First-principles data

Within CHGNet 0.3.0 (machine-learned potential), NiCo3 [Pm-3m, No. 221] (pressurized to 8 GPa) is found to have an enthalpy relative to the P-6m2 phase of 10.49 meV/atom.